a-SiO<sub>2</sub> (4.1 OH/nm²), band of the bend of OH bonded to Si (mixed with the Si-O stretch of OH bonded to Si; the lower in wavenumber of 2 such; one mode per cell) at the reacting site after the step O-H* + O-Hf(OH)3* → (O)2Hf(OH)2* + H2O (earlier: HfCl4 binds at O-H and loses Cl as HCl, then H2O replaces the grafted group's Cl with OH, releasing HCl (three times)), A<sub>cell</sub> = 1.5 nm² / r2SCAN+rVV10 (remark: not checked against measurements; one small patch, and a learned potential made the glass; the product may have lower forms) / infrared intensity (per cell, field normal to the surface) 15 km/mol